DFT results

monoclinic ordered BeZn2Te1.5Se1.5 (space group Cm, No. 8) / DFT-PBEsol / average volume per atom 23.2 Å3/atom
monoclinic ordered RbK0.5Na0.5S3 (space group Cm, No. 8) / DFT-PBEsol / average volume per atom 26.3 Å3/atom